First-principles data

Formula & Symmetry & Case & Method & Remark & Result \\
\hline
CaZnO$_2$ & P-4m2 & - & DFT-LDA & - & frequency of the lowest Γ-point optical mode (negative values denote imaginary frequencies) 180.5 cm⁻¹ \\
InSbO3 & R3m & - & AM05 & - & frequency of the lowest Γ-point optical mode (negative values denote imaginary frequencies) 132.0 cm⁻¹ \\
MgLaNO & Pmc2$_1$ & - & BEEF-vdW & - & frequency of the lowest Γ-point optical mode (negative values denote imaginary frequencies) 77.85 cm⁻¹ \\
HgZn$_2$SeTe$_2$ & P3m1 & - & DFT (PBEsol) & - & frequency of the lowest Γ-point optical mode (negative values denote imaginary frequencies) 23.62 cm⁻¹; directionally averaged lattice thermal conductivity κ$_L$ at 300 K 1.514 W/m·K; in-plane (⊥ c) lattice thermal conductivity at 300 K 1.742 W/m·K; c-axis component of the lattice thermal conductivity tensor at 300 K 1.059 W/m·K; isotropic average of the lattice thermal conductivity tensor at 300 K in the absence of isotopic disorder 1.532 W/m·K \\
Li$_2$CdGeSe$_2$Te$_2$ & Fmm2 & - & r2SCAN meta-GGA & - & frequency of the lowest Γ-point optical mode (negative values denote imaginary frequencies) 43.35 cm⁻¹ \\
Tl$_4$IrO$_4$ & C2/m & - & DFT (PBEsol) & - & frequency of the lowest Γ-point optical mode (negative values denote imaginary frequencies) 43.36 cm⁻¹ \\
Zr2AlC & R-3m & - & DFT (PBEsol) & - & frequency of the lowest Γ-point optical mode (negative values denote imaginary frequencies) 174.1 cm⁻¹ \\
ScZrN & P-6m2 & - & r2SCAN meta-GGA & - & frequency of the lowest Γ-point optical mode (negative values denote imaginary frequencies) 45.90 cm⁻¹ \\
Y$_6$Co$_4$NiPd & I4/mmm & - & r2SCAN meta-GGA & - & frequency of the lowest Γ-point optical mode (negative values denote imaginary frequencies) 70.39 cm⁻¹ \\
BaSrPH & P6$_3$mc & - & rev-vdW-DF2 & - & frequency of the lowest Γ-point optical mode (negative values denote imaginary frequencies) 55.72 cm⁻¹ \\
Zn$_2$SnTe$_4$ & I-4 & - & DFT-LDA & - & frequency of the lowest Γ-point optical mode (negative values denote imaginary frequencies) 53.07 cm⁻¹ \\
FeN$_2$ & Pnnm & - & r2SCAN meta-GGA & doubtful: it relaxed to a cell whose proportions differ from the given one's by over 8% & frequency of the lowest Γ-point optical mode (negative values denote imaginary frequencies) 160.2 cm⁻¹ \\
Ca$_2$ZnGa & Fm-3m & in the unit cell of Ca$_2$AuGa & PBEsol+D3 & - & frequency of the lowest Γ-point optical mode (negative values denote imaginary frequencies) 92.39 cm⁻¹ \\
SrCd$_3$O$_4$ & Pm-3m & in the unit cell of Cd$_3$HgO$_4$ & r2SCAN meta-GGA & - & frequency of the lowest Γ-point optical mode (negative values denote imaginary frequencies) 99.03 cm⁻¹ \\
ZrO & P4/nmm & - & HSE06 hybrid DFT & - & frequency of the lowest Γ-point optical mode (negative values denote imaginary frequencies) 171.7 cm⁻¹ \\
Pb$_2$ZrTiO$_6$ & Cm & under biaxial strain of -4.5% in the (010) plane, other dimensions fixed & DFT (PBEsol) & - & frequency of the lowest Γ-point optical mode (negative values denote imaginary frequencies) 37.92 cm⁻¹ \\
LiFeF$_6$ & P312 & in the unit cell of LiRuF$_6$ & DFT (PBEsol) & - & frequency of the lowest Γ-point optical mode (negative values denote imaginary frequencies) 92.20 cm⁻¹ \\
NiAuTe & P4/nmm & - & DFT (PBEsol) & - & frequency of the lowest Γ-point optical mode (negative values denote imaginary frequencies) 35.99 cm⁻¹; phonon-limited basal-plane resistivity at 300 K 40.39 μΩ-cm; c-axis electron-phonon resistivity at 300 K 39.93 μΩ-cm; EPC constant λ 0.670; electron mean free path λ (300 K) 3.437 nm \\
AuAlS2 & I-42d & - & HSE06 hybrid DFT & - & frequency of the lowest Γ-point optical mode (negative values denote imaginary frequencies) -36.52 cm⁻¹ \\
Hf2Mn3Fe & R-3m & +2% uniaxial strain along [0001], other dimensions held & r2SCAN meta-GGA & doubtful & frequency of the lowest Γ-point optical mode (negative values denote imaginary frequencies) 146.8 cm⁻¹ \\
Ca$_3$Sb$_2$S$_4$Te$_2$ & R-3m & biaxially strained by +1.5% in the (0001) plane & MACE-MPA-0+D3(BJ) (machine-learned potential) & - & frequency of the lowest Γ-point optical mode (negative values denote imaginary frequencies) 29.91 cm⁻¹ \\
Zr$_4$AuSnC$_2$ & P-6m2 & - & MACE-MPA-0 (machine-learned potential) & - & frequency of the lowest Γ-point optical mode (negative values denote imaginary frequencies) 59.39 cm⁻¹ \\
Nb$_2$TiSiC$_4$ & P3m1 & uniaxially strained by +2.4% along [11-20] & DFT (PBEsol) & - & frequency of the lowest Γ-point optical mode (negative values denote imaginary frequencies) 96.79 cm⁻¹ \\
PtAuAg$_2$ & P-6m2 & - & DFT (PBEsol) & - & frequency of the lowest Γ-point optical mode (negative values denote imaginary frequencies) 38.17 cm⁻¹; phonon-limited basal-plane resistivity at 300 K 3.008 μΩ-cm; c-axis electron-phonon resistivity at 300 K 4.271 μΩ-cm; EPC constant λ 0.179; electron mean free path λ (300 K) 34.87 nm \\
Na$_2$ZnO$_2$ & R-3m & - & HSE06 hybrid DFT & - & frequency of the lowest Γ-point optical mode (negative values denote imaginary frequencies) 99.21 cm⁻¹ \\
BeHgGe2As4 & I-42m & - & DFT (PBEsol) & - & frequency of the lowest Γ-point optical mode (negative values denote imaginary frequencies) 48.46 cm⁻¹ \\
Ta$_4$W & R-3m & - & HSE06 hybrid DFT & - & frequency of the lowest Γ-point optical mode (negative values denote imaginary frequencies) 128.2 cm⁻¹ \\
Heusler ScCu2In & Fm-3m & +1% biaxial strain in the (001) plane & DFT (PBEsol) & - & frequency of the lowest Γ-point optical mode (negative values denote imaginary frequencies) 114.5 cm⁻¹ \\
Pt$_3$Au$_6$ZnHg$_2$ & Cmm2 & biaxially strained by -2% in the (100) plane & r2SCAN meta-GGA & - & frequency of the lowest Γ-point optical mode (negative values denote imaginary frequencies) 38.99 cm⁻¹ \\
TaAgCo$_2$ & P4/mmm & - & DFT (PBEsol) & - & frequency of the lowest Γ-point optical mode (negative values denote imaginary frequencies) 116.1 cm⁻¹; phonon-limited basal-plane resistivity at 300 K 20.37 μΩ-cm; c-axis electron-phonon resistivity at 300 K 17.90 μΩ-cm; EPC constant λ 0.079; electron mean free path λ (300 K) 20.33 nm \\
VNb3CN3 & P3m1 & - & SevenNet-l3i5 (machine-learned potential) & - & frequency of the lowest Γ-point optical mode (negative values denote imaginary frequencies) 95.64 cm⁻¹ \\
MgIrCuAl & F-43m & - & DFT (PBEsol) & - & frequency of the lowest Γ-point optical mode (negative values denote imaginary frequencies) 125.6 cm⁻¹; EPC constant λ 0.267; electron mean free path λ (300 K) 16.73 nm \\